Relaxed structures from a DFT study of the reaction B-N + HBr → B-Br + H-N of one molecule with one B-N bond in amorphous SiBCN with 8% H (modelled as Si28B24N54C8H10)

They can include metastable forms, forms that only their symmetry keeps from distorting, and reference structures, such as a clean host or a free molecule. Many lattices were held, and may come from another functional. Learned potentials proposed many of the starting structures, and made any amorphous part.

A cell of the film after the reaction (24 B, 1 Br, 8 C, 11 H, 54 N and 28 Si atoms), relaxed in r2SCAN+rVV10:
126
Lattice="10.8446 0.0363 -0.2325 0.0377 11.1321 0.0623 -0.2344 0.0622 10.9848" pbc="T T T"
N 6.24 0.468 0.051
N 4.606 4.085 0.119
H 8.727 0.954 0.211
N 8.027 6.855 0.158
B 2.21 7.264 0.247
N 4.063 1.275 0.367
Si 3.393 2.843 0.362
C 7.37 4.075 0.53
N 3.633 7.699 0.49
N 8.337 1.825 0.562
H 0.218 7.766 0.674
B 5.862 4.516 0.883
N 1.167 8.082 0.873
C 1.238 11.126 0.988
Br 10.466 4.401 1.138
B 6.228 9.045 1.281
Si 5.236 0.393 1.437
Si 7.24 6.724 1.649
N 5.089 9.82 1.741
N 5.823 5.682 1.795
B 8.391 4.254 1.858
Si 1.202 9.495 1.913
Si 1.456 1.363 2.017
N 2.617 2.612 1.978
Si 3.928 8.544 2.062
Si 7.741 1.684 2.187
N 6.965 8.293 2.276
N 8.565 0.275 2.612
N 6.08 1.21 2.647
N 8.3 5.714 2.58
H 2.715 5.145 2.748
H 9.257 6.078 2.667
N 2.66 9.378 2.8
N 8.33 3.176 2.908
H 7.998 10.666 3.02
N -0.03 9.656 3.094
Si 10.109 0.101 3.24
N 3.507 4.731 3.242
Si 4.862 5.742 3.233
N 0.333 1.462 3.288
N 4.389 7.389 3.331
Si 3.266 3.073 3.575
B 6.708 8.34 3.709
Si 5.341 0.895 4.225
Si 7.596 5.756 4.217
B 2.822 9.98 4.177
B 0.64 2.319 4.448
N 6.009 5.107 4.442
C 3.647 0.105 4.487
N 4.698 2.57 4.48
N 7.392 7.401 4.53
N 5.705 9.057 4.496
Si 8.756 3.313 4.593
B 4.635 8.108 4.6
N 2.035 2.616 4.725
Si 0.079 9.248 4.821
N 8.893 5.02 5.005
H 10.519 7.004 5.044
C 10.014 10.862 5.057
N 10.405 2.739 5.212
N 10.105 7.916 5.212
Si 5.771 3.636 5.336
C 1.829 9.102 5.276
N 6.736 11.12 5.279
N 7.299 2.817 5.351
H 6.991 7.465 5.467
B 6.087 9.864 5.622
Si 2.785 1.295 5.729
H 2.662 4.04 5.697
N 3.971 7.889 5.836
Si 8.41 10.843 5.851
B 2.522 7.864 5.998
H 7.375 2.182 6.133
N 2.925 4.873 6.229
B 9.106 7.964 6.223
N 1.401 0.367 6.303
Si 10.571 0.971 6.342
B 8.943 5.33 6.414
B 2.03 10.157 6.39
N 8.48 9.234 6.604
B 1.873 5.571 6.936
N 8.76 6.677 6.927
N 8.854 0.912 6.978
Si 10.699 3.568 6.967
N 5.11 3.802 6.975
N 5.902 9.398 7.038
N 9.121 4.128 7.237
B 3.917 4.626 7.247
N 2.147 6.996 7.176
Si 4.35 8.78 7.283
N 3.099 9.961 7.334
H 5.716 0.604 7.545
C 3.408 1.801 7.514
B 4.912 2.435 7.489
N 6.057 1.559 7.654
N 0.916 4.791 7.76
N 0.307 2.092 7.89
Si 7.428 9.302 7.908
Si 7.71 1.293 8.235
B 8.195 6.647 8.248
B 3.209 6.77 8.204
Si 3.287 0.113 8.318
B 8.376 4.042 8.47
Si 1.837 2.076 8.651
C 3.51 5.266 8.689
N 4.067 7.84 8.675
N 7.97 5.363 8.91
N 7.72 7.893 8.865
N 7.513 10.733 8.921
N 8.029 2.789 9.19
N 1.907 0.444 9.343
Si 1.859 4.846 9.331
N 4.629 10.964 9.367
N 2.003 3.203 9.996
B 4.434 5.072 9.954
Si 6.179 10.452 9.952
N 5.489 6.06 10.09
B 7.331 7.942 10.249
Si 7.128 5.548 10.347
Si 4.714 7.636 10.257
B 4.719 0.76 10.388
N 1.482 6.131 10.476
B 1.491 0.201 10.597
B 7.724 2.898 10.658
H 0.493 6.033 10.73
C 6.137 8.805 10.718

A cell of the film after the reaction (24 B, 1 Br, 8 C, 11 H, 54 N and 28 Si atoms), relaxed in r2SCAN+rVV10:
126
Lattice="10.8446 0.0363 -0.2325 0.0377 11.1321 0.0623 -0.2344 0.0622 10.9848" pbc="T T T"
N 6.258 0.473 0.077
N 4.603 4.097 0.117
H 8.769 0.976 0.19
N 8.054 6.867 0.162
B 2.195 7.251 0.228
N 4.083 1.295 0.386
Si 3.397 2.858 0.367
C 7.373 4.082 0.55
N 3.617 7.685 0.48
N 8.389 1.843 0.561
H 0.2 7.711 0.745
B 5.843 4.579 0.859
N 1.154 8.046 0.886
C 1.331 11.092 1.028
B 6.235 9.035 1.295
Si 5.25 0.389 1.46
N 5.792 5.753 1.73
Si 7.318 6.72 1.683
N 5.088 9.813 1.75
Si 1.212 9.456 1.933
N 2.641 2.633 1.999
B 8.12 4.292 2.008
Si 1.593 1.282 2.107
Si 3.937 8.519 2.064
Si 7.783 1.667 2.177
N 7 8.307 2.281
N 8.615 0.267 2.586
N 8.262 5.636 2.571
N 6.117 1.207 2.658
N 2.665 9.323 2.825
N 8.397 3.163 2.899
H 2.777 5.159 2.867
H 8.072 10.615 2.934
N -0.01 9.669 3.111
Si 10.146 0.118 3.248
Si 4.937 5.745 3.208
N 0.387 1.475 3.303
N 3.598 4.715 3.276
N 4.425 7.381 3.333
Si 3.32 3.061 3.592
B 6.742 8.35 3.715
Si 5.381 0.887 4.237
Si 7.675 5.773 4.166
B 2.817 9.966 4.176
N 6.057 5.104 4.433
C 3.645 0.112 4.45
B 0.682 2.328 4.468
N 4.742 2.556 4.516
N 7.408 7.401 4.528
N 5.732 9.063 4.505
Si 8.794 3.323 4.614
Br 0.958 5.665 4.619
B 4.663 8.116 4.589
N 2.084 2.622 4.757
Si 0.068 9.272 4.844
H 10.392 7.087 4.97
N 8.854 5.003 5.059
C 10.018 10.9 5.068
N 10.43 2.724 5.226
N 10.039 8.003 5.235
N 7.342 2.783 5.344
Si 5.841 3.636 5.33
C 1.826 9.136 5.293
N 6.736 11.13 5.3
H 3.51 5.328 5.434
H 6.995 7.432 5.46
B 6.102 9.862 5.639
Si 2.808 1.287 5.74
H 2.764 3.922 5.808
N 3.975 7.9 5.814
Si 8.417 10.863 5.87
B 2.516 7.879 5.964
H 7.412 2.127 6.109
N 3.073 4.831 6.219
N 1.417 0.387 6.326
B 9.079 8.011 6.253
Si 10.578 0.991 6.351
B 8.946 5.35 6.437
B 2.034 10.175 6.408
N 8.462 9.277 6.64
B 1.783 5.593 6.663
N 8.755 6.703 6.945
N 8.862 0.929 6.998
N 5.213 3.806 7.01
N 2.195 6.958 7.11
N 5.892 9.406 7.056
Si -0.12 3.534 7.18
N 9.169 4.155 7.272
Si 4.345 8.774 7.283
N 3.111 9.973 7.345
B 4.039 4.588 7.35
C 3.437 1.816 7.518
B 4.959 2.427 7.504
H 5.738 0.589 7.572
N 6.081 1.544 7.668
N 1.021 4.735 7.664
N 0.311 2.097 7.906
Si 7.414 9.32 7.936
B 3.214 6.742 8.153
Si 3.307 0.124 8.332
Si 7.73 1.299 8.259
B 8.196 6.662 8.262
B 8.4 4.054 8.484
Si 1.84 2.079 8.659
C 3.552 5.235 8.68
N 4.057 7.813 8.664
N 7.989 5.372 8.932
N 7.71 7.904 8.878
N 7.52 10.742 8.954
N 8.038 2.804 9.204
Si 1.879 4.845 9.251
N 1.931 0.458 9.363
N 4.644 10.981 9.39
N 2.012 3.223 9.99
B 4.45 5.067 9.953
Si 6.187 10.454 9.98
N 5.504 6.054 10.078
Si 4.709 7.628 10.254
B 7.333 7.947 10.262
B 4.737 0.776 10.41
Si 7.146 5.563 10.367
N 1.463 6.149 10.39
H 0.443 6.165 10.479
B 1.554 0.197 10.628
B 7.738 2.915 10.674
C 6.128 8.798 10.728

A cell of the film with the gas or its products, at a minimum along the reaction's path (24 B, 1 Br, 8 C, 11 H, 54 N and 28 Si atoms), relaxed in r2SCAN+rVV10:
126
Lattice="10.8446 0.0363 -0.2325 0.0377 11.1321 0.0623 -0.2344 0.0622 10.9848" pbc="T T T"
N 6.252 0.457 0.109
N 4.57 4.085 0.133
H 8.768 0.963 0.226
N 8.023 6.837 0.197
B 2.189 7.275 0.264
N 4.076 1.278 0.423
Si 3.38 2.837 0.404
N 3.618 7.677 0.527
N 8.383 1.827 0.598
C 7.338 4.057 0.582
H 0.202 7.828 0.658
N 1.158 8.136 0.837
B 5.804 4.567 0.88
C 1.285 11.127 1.046
B 6.227 9.018 1.332
Si 5.244 0.376 1.493
Si 7.28 6.69 1.714
N 5.751 5.733 1.769
N 5.086 9.801 1.792
Si 1.205 9.498 1.942
N 2.621 2.634 2.03
B 8.083 4.265 2.039
Si 1.53 1.322 2.114
Si 3.931 8.514 2.103
Si 7.768 1.647 2.212
N 6.97 8.272 2.32
N 8.586 0.239 2.626
N 8.229 5.609 2.598
N 6.105 1.194 2.693
H 2.813 5.056 2.763
N 2.648 9.32 2.846
N 8.379 3.146 2.933
H 8.027 10.624 3.031
N -0.014 9.655 3.138
Br 0.553 5.946 3.236
Si 10.123 0.097 3.276
N 0.332 1.472 3.315
N 3.57 4.696 3.343
Si 4.917 5.727 3.267
H 1.728 6.779 3.349
N 4.371 7.36 3.387
Si 3.291 3.036 3.651
B 6.73 8.324 3.756
Si 7.678 5.761 4.204
B 2.815 9.962 4.211
Si 5.36 0.877 4.272
C 3.636 0.099 4.5
B 0.656 2.31 4.489
N 4.726 2.54 4.546
N 6.059 5.1 4.469
Si 8.782 3.312 4.649
N 7.431 7.395 4.565
N 5.713 9.021 4.551
B 4.634 8.084 4.651
N 2.044 2.588 4.761
Si 0.073 9.248 4.872
N 8.91 5.007 5.068
H 10.477 7.017 5.075
C 10.011 10.869 5.096
N 10.417 2.726 5.254
H 3.087 4.899 5.275
N 10.116 7.935 5.309
C 1.829 9.114 5.317
N 6.733 11.098 5.326
N 7.325 2.797 5.382
Si 5.809 3.636 5.37
H 7.026 7.427 5.5
B 6.093 9.835 5.672
Si 2.786 1.309 5.779
N 3.957 7.876 5.886
Si 8.413 10.836 5.903
B 2.506 7.881 6.048
H 7.393 2.147 6.152
N 2.918 4.867 6.276
B 9.107 7.97 6.295
N 1.405 0.369 6.355
Si 10.572 0.973 6.384
B 2.036 10.164 6.436
B 8.947 5.325 6.468
N 8.477 9.239 6.666
N 8.856 0.908 7.027
N 5.131 3.81 7.002
B 1.862 5.592 6.974
N 8.757 6.672 6.984
N 5.898 9.38 7.091
Si -0.133 3.533 7.233
N 2.108 7.021 7.218
N 9.134 4.121 7.292
B 3.898 4.587 7.259
Si 4.346 8.766 7.332
N 3.111 9.965 7.374
B 4.922 2.443 7.519
H 5.715 0.606 7.588
C 3.419 1.801 7.561
N 6.063 1.559 7.692
N 0.92 4.797 7.802
N 0.311 2.093 7.931
Si 7.422 9.295 7.963
B 3.19 6.762 8.238
Si 7.708 1.288 8.281
B 8.193 6.637 8.301
Si 3.301 0.115 8.364
B 8.378 4.031 8.515
Si 1.839 2.07 8.69
C 3.479 5.247 8.707
N 4.047 7.824 8.721
N 7.713 7.883 8.915
N 7.977 5.349 8.967
N 7.509 10.727 8.973
N 8.023 2.784 9.239
N 1.917 0.442 9.389
Si 1.841 4.837 9.368
N 4.636 10.967 9.423
N 1.978 3.196 10.044
B 4.41 5.052 9.958
Si 6.179 10.439 10.007
N 5.478 6.029 10.103
Si 4.705 7.612 10.301
B 7.323 7.925 10.297
B 4.73 0.761 10.444
Si 7.119 5.534 10.395
N 1.443 6.124 10.518
B 1.524 0.2 10.65
B 7.718 2.893 10.709
H 0.43 6.113 10.667
C 6.126 8.785 10.765

A cell of the film after the reaction (24 B, 1 Br, 8 C, 11 H, 54 N and 28 Si atoms), relaxed in r2SCAN+rVV10:
126
Lattice="10.8446 0.0363 -0.2325 0.0377 11.1321 0.0623 -0.2344 0.0622 10.9848" pbc="T T T"
N 6.238 0.457 0.075
N 4.583 4.082 0.109
H 8.749 0.956 0.186
N 8.038 6.848 0.159
B 2.178 7.247 0.212
N 4.062 1.278 0.38
Si 3.374 2.843 0.36
C 7.352 4.064 0.544
N 3.6 7.673 0.474
N 8.371 1.824 0.557
H 0.187 7.685 0.761
B 5.821 4.56 0.857
N 1.14 8.031 0.884
C 1.286 11.081 1.004
B 6.222 9.018 1.3
Si 5.229 0.376 1.458
N 5.771 5.737 1.727
Si 7.299 6.698 1.679
N 5.076 9.797 1.754
Si 1.193 9.451 1.924
N 2.605 2.618 1.983
B 8.101 4.274 2.001
Si 1.529 1.292 2.064
Si 3.919 8.508 2.067
Si 7.757 1.651 2.171
N 6.979 8.282 2.283
N 8.573 0.241 2.579
N 8.249 5.618 2.563
N 6.092 1.2 2.654
H 2.765 5.133 2.837
N 2.65 9.332 2.812
N 8.376 3.147 2.891
N 10.808 9.685 2.867
H 8.017 10.624 2.987
Si 10.111 0.1 3.231
Si 4.916 5.722 3.212
N 0.337 1.46 3.271
N 3.582 4.685 3.25
N 4.392 7.359 3.335
Si 3.279 3.042 3.6
B 6.726 8.323 3.717
Si 5.358 0.886 4.238
Si 7.659 5.751 4.159
B 2.809 9.988 4.162
B 0.655 2.301 4.445
N 6.046 5.085 4.421
C 3.641 0.101 4.471
N 4.712 2.545 4.519
N 7.411 7.384 4.528
N 5.708 9.021 4.514
Si 8.772 3.299 4.606
Br 0.971 5.638 4.615
B 4.638 8.079 4.595
N 2.043 2.59 4.726
Si 0.046 9.269 4.831
H 10.396 7.068 4.982
N 8.84 4.982 5.053
C 9.996 10.887 5.055
N 10.405 2.701 5.212
N 7.32 2.752 5.324
Si 5.821 3.623 5.335
H 3.367 4.83 5.26
N 10.062 7.986 5.269
C 1.807 9.153 5.271
N 6.72 11.101 5.29
H 6.995 7.408 5.458
B 6.079 9.839 5.633
Si 2.793 1.321 5.74
N 3.939 7.868 5.826
B 2.5 7.911 5.906
Si 8.399 10.848 5.867
H 7.394 2.13 6.116
N 3.16 4.963 6.241
N 1.4 0.391 6.316
Si 10.56 0.99 6.338
B 9.06 7.992 6.252
B 8.929 5.328 6.431
B 2.019 10.19 6.394
B 1.837 5.514 6.578
N 8.442 9.257 6.634
N 8.741 6.684 6.943
N 8.85 0.909 6.997
N 5.222 3.788 7.005
N 2.091 7.006 7.111
N 5.868 9.385 7.054
Si -0.123 3.532 7.155
N 9.159 4.138 7.267
B 4.03 4.61 7.266
Si 4.316 8.774 7.277
N 3.074 9.956 7.352
C 3.429 1.801 7.52
B 4.95 2.424 7.496
H 5.722 0.573 7.566
N 1.01 4.749 7.63
H 1.252 7.352 7.591
N 6.068 1.526 7.668
N 0.3 2.099 7.891
Si 7.394 9.301 7.933
B 3.272 6.703 8.198
Si 3.294 0.118 8.328
Si 7.714 1.283 8.255
B 8.177 6.641 8.258
B 8.39 4.034 8.478
Si 1.831 2.071 8.639
C 3.53 5.231 8.678
N 4.038 7.804 8.667
N 7.976 5.353 8.928
N 7.692 7.885 8.874
N 7.503 10.721 8.95
N 8.027 2.786 9.2
Si 1.865 4.821 9.223
N 1.909 0.447 9.349
N 4.623 10.951 9.392
B 4.43 5.052 9.943
N 1.987 3.209 9.981
Si 6.171 10.437 9.979
N 5.488 6.04 10.071
N 1.435 6.174 10.325
Si 4.707 7.608 10.268
B 7.319 7.929 10.26
B 4.716 0.754 10.407
Si 7.13 5.543 10.361
H 0.416 6.192 10.423
B 1.518 0.187 10.608
B 7.722 2.897 10.669
C 6.118 8.782 10.731

A cell of the film after the reaction (24 B, 1 Br, 8 C, 11 H, 54 N and 28 Si atoms), relaxed in r2SCAN+rVV10:
126
Lattice="10.8707 -0.2289 -0.0519 -0.2231 10.5665 0.1916 -0.0563 0.1841 11.2328" pbc="T T T"
N 10.601 0.332 0.012
H 8.978 4.279 0.094
Si 4.972 7.109 0.485
N 2.151 1.01 0.638
N 3.299 4.313 0.602
H 2.539 3.653 0.69
Si 8.498 2.154 0.809
B 0.749 1.246 0.885
N 9.268 3.677 0.867
N 8.601 9.004 0.88
N 6.674 7.392 0.961
B 9.34 10.295 1.084
Si 5.673 3.019 1.52
N 9.004 0.776 1.728
N 6.97 1.992 1.675
N 3.855 6.811 1.697
N 4.135 10.147 1.722
Si 3.231 0.844 1.998
Si 3.919 5.098 2.029
N 0.567 1.921 2.132
B 9.365 4.263 2.192
Si 7.128 5.968 2.204
Si 7.589 8.476 2.232
N 4.317 2.203 2.502
C 5.801 4.636 2.451
Br -0.029 9.34 2.455
N 8.725 5.465 2.569
Si 7.607 0.847 2.735
N 6.756 9.817 2.849
B 0.687 0.763 3.077
B 0.513 3.025 3.052
Si 5.061 9.679 3.116
N 10.117 3.501 3.187
Si 3.309 7.091 3.294
N 2.824 5.31 3.351
C 2.166 0.477 3.55
C 7.416 7.228 3.587
H 1.052 7.335 3.72
N 4.606 8.194 3.8
H 9.708 0.041 3.912
N 1.927 7.829 3.904
B 8.552 6.123 4.099
N 5.255 0.249 4.186
N 10.417 0.724 4.184
N 7.94 1.762 4.201
Si 4.783 1.853 4.193
Si 9.526 2.385 4.323
C 1.495 3.065 4.326
B 2.382 1.808 4.401
B 2.504 4.34 4.435
Si 6.242 4.524 4.411
Si 5.896 7.424 4.622
Si 1.716 9.366 4.633
N 5.222 5.861 4.86
N 9.793 6.628 4.881
N 7.838 5.018 4.973
H 10.423 5.83 5.007
C 5.805 2.915 5.273
H 5.153 10.354 5.283
B 0.224 0.299 5.427
N 3.48 1.802 5.376
B 7.125 2.025 5.415
N 0.112 9.469 5.393
N 3.278 4.496 5.623
B 0.715 2.589 5.732
B 4.051 5.751 5.676
N 10.207 2.814 5.852
Si 10.222 7.87 6.008
N 2.649 9.409 6.063
N 6.119 8.062 6.261
Si 2.939 0.491 6.389
B 7.96 5.148 6.448
C 1.071 1.177 6.452
Si 4.308 3.433 6.496
N 7.775 1.447 6.593
B 7.513 7.7 6.613
N 8.677 8.559 6.71
C 3.722 6.757 6.778
N 0.716 7.501 7.036
Si 9.118 2.538 7.126
B 5.055 7.508 7.084
Si 2.419 7.994 7.085
N 7.666 6.378 7.211
N 8.144 3.962 7.306
N 5.235 4.679 7.438
H 0.597 6.58 7.464
N 4.01 0.217 7.717
B 7.238 1.151 7.903
N 3.566 2.78 7.968
B 4.295 5.732 8.078
Si 0.375 0.766 8.177
Si 6.626 3.985 8.156
Si 8.603 9.275 8.313
N 9.965 1.754 8.487
N 8.049 0.179 8.646
Si 4.585 1.554 8.627
C 6.301 2.174 8.648
N 5.199 7.156 8.563
N 2.942 8.586 8.681
N 10.224 9.609 8.668
B 2.765 10.046 8.739
Si 6.973 6.67 8.793
H -0.006 9.051 8.809
B 2.947 3.69 8.927
N 1.843 0.3 9.083
N 3.397 5.057 9.202
B 8.828 1.261 9.341
B 4.164 8.1 9.297
N 7.749 8.108 9.418
N 6.959 5.11 9.511
N 2.029 2.988 9.791
B 6.741 2.47 10.123
N 4.165 0.976 10.228
Si 2.481 1.378 10.246
N 8.091 2.025 10.39
H 1.457 3.54 10.421
B 5.997 4.801 10.54
B 3.738 5.111 10.613
N 4.409 8.537 10.655
H -0.124 10.618 10.869
N 5.922 3.426 10.992
N 5.019 5.793 10.958
Si 7.334 8.779 10.97
N 6.273 10.131 11.086
H 7.022 0.385 11.178
Si 4.601 10.185 11.282

A cell of the film after the reaction (24 B, 1 Br, 8 C, 11 H, 54 N and 28 Si atoms), relaxed in r2SCAN+rVV10:
126
Lattice="10.8446 0.0363 -0.2325 0.0377 11.1321 0.0623 -0.2344 0.0622 10.9848" pbc="T T T"
N 6.251 0.463 0.063
H 8.75 0.983 0.174
N 4.588 4.106 0.173
N 8.07 6.889 0.208
B 2.212 7.216 0.228
N 4.084 1.285 0.392
Si 3.39 2.844 0.447
N 8.361 1.844 0.548
N 3.63 7.649 0.51
C 7.366 4.085 0.568
H 0.203 7.655 0.723
B 5.84 4.594 0.89
N 1.152 7.995 0.878
C 1.546 11.041 1.187
B 6.228 9.032 1.305
Si 5.255 0.374 1.445
Si 7.314 6.724 1.713
N 5.782 5.768 1.755
N 5.067 9.802 1.759
Si 1.221 9.396 1.941
B 8.129 4.28 2.012
N 2.742 2.603 2.108
Si 3.947 8.478 2.088
Si 7.794 1.659 2.175
N 6.994 8.318 2.297
Si 1.957 1.075 2.45
N 8.651 0.266 2.547
N 6.124 1.182 2.647
N 8.284 5.624 2.564
H 8.135 10.576 2.835
N 8.416 3.149 2.906
H 2.745 5.222 2.917
N 2.633 9.164 2.891
N -0.02 9.635 3.104
Si 10.178 0.113 3.227
Si 4.937 5.738 3.248
N 0.485 1.398 3.368
N 3.527 4.807 3.425
N 4.463 7.378 3.371
Si 3.295 3.14 3.69
B 6.739 8.338 3.732
Si 5.341 0.881 4.194
Si 7.699 5.742 4.157
B 2.736 9.876 4.181
C 3.452 0.163 4.288
N 6.104 5 4.338
B 0.683 2.288 4.492
N 4.727 2.523 4.507
N 7.419 7.37 4.509
Si 8.797 3.314 4.629
B 4.652 8.126 4.623
N 5.744 9.044 4.555
H 1.643 6.111 4.685
N 2.047 2.689 4.822
Si 0.011 9.246 4.828
H 0.747 4.752 4.975
C 9.962 10.875 5.047
N 8.898 5.003 5.066
H 10.525 7.03 5.075
N 10.414 2.699 5.248
N 10.055 7.93 5.209
Si 5.841 3.59 5.286
C 1.756 9.105 5.319
N 6.659 11.148 5.308
N 7.349 2.77 5.352
N 1.07 5.625 5.365
H 7.028 7.407 5.449
B 6.084 9.861 5.678
Si 2.709 1.326 5.769
N 3.918 8.019 5.821
Si 8.364 10.851 5.845
B 2.495 7.892 6.006
H 7.425 2.097 6.1
N 1.344 0.37 6.311
B 9.115 7.98 6.254
Si 10.516 0.968 6.351
B 1.974 10.168 6.418
B 8.994 5.349 6.459
N 8.428 9.241 6.601
B 1.446 5.727 6.744
N 5.037 3.674 6.891
N 8.8 0.916 6.983
N 8.894 6.698 7.008
Br 5.916 6.219 7.075
N 2.236 6.89 7.108
N 5.872 9.447 7.111
Si -0.127 3.491 7.227
N 9.169 4.141 7.285
Si 4.321 8.806 7.322
N 3.059 9.977 7.347
C 3.342 1.74 7.547
B 4.81 2.336 7.468
B 4.611 4.817 7.57
H 5.678 0.562 7.664
N 5.995 1.532 7.692
N 1.029 4.703 7.711
Si 7.431 9.312 7.947
N 0.269 2.053 7.955
B 3.223 6.728 8.2
Si 7.668 1.308 8.251
B 8.339 6.677 8.337
Si 3.246 0.081 8.386
B 8.44 4.065 8.526
Si 1.791 2.02 8.732
C 3.593 5.241 8.705
N 3.991 7.851 8.713
N 7.818 7.931 8.925
N 8.148 5.393 9.037
N 7.507 10.749 8.952
N 7.996 2.817 9.197
Si 1.953 4.779 9.26
N 1.901 0.415 9.448
N 4.614 10.942 9.406
N 2.022 3.188 10.032
B 4.457 5.082 10.019
Si 6.175 10.438 9.975
N 5.536 6.051 10.121
Si 4.714 7.621 10.274
B 7.371 7.962 10.291
B 4.722 0.759 10.406
Si 7.195 5.576 10.409
N 1.512 6.126 10.358
H 0.488 6.15 10.395
B 7.708 2.921 10.675
C 6.136 8.792 10.734
B 1.653 0.18 10.766

A cell of the film after the reaction (24 B, 1 Br, 8 C, 11 H, 54 N and 28 Si atoms), relaxed in r2SCAN+rVV10:
126
Lattice="10.8446 0.0363 -0.2325 0.0377 11.1321 0.0623 -0.2344 0.0622 10.9848" pbc="T T T"
N 6.25 0.491 0.057
N 4.602 4.081 0.094
H 8.765 0.978 0.159
N 8.026 6.904 0.16
B 2.261 7.175 0.34
N 4.066 1.279 0.385
Si 3.392 2.844 0.367
N 8.389 1.843 0.539
C 7.369 4.09 0.534
N 3.662 7.682 0.515
H 0.261 7.686 0.681
B 5.831 4.599 0.832
N 1.2 7.967 0.966
C 1.304 11.05 1.016
B 6.23 9.061 1.289
Si 5.247 0.403 1.444
N 5.765 5.758 1.733
Si 7.288 6.731 1.665
N 5.092 9.838 1.764
Si 1.213 9.417 1.943
N 2.606 2.615 1.982
B 8.107 4.29 1.977
Si 1.563 1.258 2.079
Si 3.952 8.54 2.078
Si 7.777 1.662 2.153
N 6.988 8.321 2.271
N 8.252 5.639 2.538
N 8.599 0.256 2.579
N 6.111 1.223 2.64
H 2.747 5.15 2.701
N 2.67 9.337 2.834
N 8.388 3.16 2.873
H 8.033 10.626 2.937
N -0.023 9.618 3.116
Si 10.129 0.072 3.238
N 3.518 4.737 3.227
Si 4.88 5.75 3.208
N 0.361 1.432 3.285
N 4.41 7.394 3.347
Si 3.271 3.086 3.571
B 6.717 8.36 3.69
Si 7.639 5.754 4.114
Si 5.348 0.908 4.211
B 2.813 9.964 4.185
B 0.651 2.298 4.441
N 6.032 5.109 4.411
C 3.63 0.112 4.465
N 4.703 2.574 4.467
N 7.382 7.39 4.501
N 5.718 9.058 4.507
Si 8.771 3.301 4.582
B 4.643 8.113 4.608
N 2.039 2.618 4.722
Si 0.061 9.22 4.845
H 10.326 6.965 4.929
N 8.87 5.005 5.005
C 9.997 10.847 5.061
N 10.409 2.73 5.197
N 10.056 7.895 5.237
N 7.309 2.822 5.333
Si 5.78 3.651 5.309
C 1.813 9.087 5.301
N 6.711 11.151 5.267
H 6.828 7.41 5.353
B 6.07 9.887 5.623
Si 2.777 1.294 5.729
H 2.681 4.027 5.691
N 3.973 7.903 5.842
Si 8.38 10.863 5.837
B 2.526 7.853 6.006
H 7.358 2.152 6.087
N 2.947 4.87 6.204
B 8.989 8 6.15
N 1.389 0.365 6.295
Si 10.558 0.959 6.344
B 8.871 5.268 6.391
B 2.01 10.151 6.406
N 8.391 9.246 6.569
H 7.426 6.651 6.776
B 1.902 5.55 6.934
N 8.454 6.664 6.866
N 8.837 0.922 6.967
N 5.125 3.807 6.954
N 5.857 9.46 7.042
Si -0.117 3.528 7.189
N 9.161 4.156 7.246
B 3.934 4.627 7.227
N 2.181 6.971 7.175
Si 4.333 8.79 7.298
N 3.076 9.96 7.352
C 3.402 1.802 7.506
B 4.912 2.443 7.475
H 5.714 0.614 7.561
N 6.054 1.572 7.649
N 0.971 4.746 7.762
N 0.294 2.079 7.889
Si 7.377 9.322 7.916
Si 7.703 1.32 8.233
B 3.23 6.757 8.202
Si 3.287 0.117 8.326
B 8.52 6.777 8.428
B 8.441 4.091 8.517
Si 1.827 2.061 8.65
C 3.53 5.253 8.674
N 4.078 7.83 8.683
Br 10.408 7.559 8.773
N 7.599 7.91 8.862
N 7.504 10.758 8.92
N 8.152 5.404 9.008
N 8.032 2.824 9.186
Si 1.901 4.813 9.35
N 1.907 0.439 9.356
N 4.632 10.992 9.375
B 4.456 5.055 9.924
N 2.004 3.175 9.998
Si 6.179 10.468 9.961
N 5.519 6.033 10.069
B 7.294 7.976 10.248
Si 4.728 7.623 10.268
B 4.723 0.78 10.398
Si 7.18 5.58 10.356
B 1.521 0.163 10.614
B 7.733 2.923 10.661
N 1.592 5.963 10.658
C 6.107 8.828 10.732
H 0.595 5.886 10.878
